DFT results

Calculations on Rb$_3$HgZn$_2$F$_9$ (rubidium mercury zinc fluoride) (#164) with DFT-r2SCAN yield an electron effective mass of 0.52 m_e. Calculations on In4CrBr7 (C2/m) with r2SCAN+U+rVV10 yield a resistivity times mean free path along worst axis of 373 ×10⁻¹⁶ Ω m² and a spin polarisation of current of 68 %. With DFT-r2SCAN, we obtain for the Ni-Rh-Ir compound Ni$_6$RhIr (#187) a mean interband ε2 from 800 to 2500 nm of 54. With r2SCAN+U+rVV10 shifted to the HSE06 gap, we obtain for CsMgMnBr$_5$ (cesium magnesium manganese bromide) (#15) a refractive index at 589 nm (at 15° from a) of 1.79, a refractive index at 589 nm (along b) of 1.81 and a refractive index at 589 nm (at 35° from c) of 1.83.